| Compound | Symmetry | Case | Method | Remark | Activation volume for migration (positive when the barrier increases with pressure) [Å³] | Rate of change of the diffusion barrier with equibiaxial tensile strain in the (111) plane, lowest value over orientations [meV/%] | Biaxial strain sensitivity of the activation energy for migration, (111) plane, tension positive, signed maximum over orientations [meV/%] | Lower limit over orientations of the slope of hopping barrier versus tensile strain, uniaxial loading along [100] [meV/%] | Upper limit over orientations of the slope of hopping barrier versus tensile strain, uniaxial loading along [100] [meV/%] |
|---|---|---|---|---|---|---|---|---|---|
| Rh | Fm-3m | Au migration by the vacancy mechanism, path: the lowest for long-range travel, on Rh's site, paired with a vacancy of Rh | r2SCAN | the same calculation in PBEsol missed its lab check | 3.0 | -96 | -56 | -132 | 42 |